Calculated properties

compound, space group, system, theory, result
Mg2HfCu9, R-3m, "Pt substituting for Cu (site 1 of 3), 1 in 36", DFT (PBEsol), N(E) within ~0.4 eV of EF 0.494 states/eV per atom
Mo₃VS₆Se₂, P-6m2, "Cl replacing S (site 2 of 3), sublattice concentration 1/18", optPBE-vdW, N(E) within ~0.4 eV of EF 0.358 states/eV per atom; spin polarisation in the vicinity of the Fermi level -9.85 %; cell spin magnetic moment 2.582 μB; max. atomic spin moment ms 0.862 μB
In-Al compound In₆Al₇, R-3m, "neutral Al vacancy (12-fold site), simulation box of 26 atoms", DFT (PBEsol), N(E) within ~0.4 eV of EF 0.411 states/eV per atom
HfNbTe4, P-3m1, -, DFT (r2SCAN), N(E) within ~0.4 eV of EF 0.435 states/eV per atom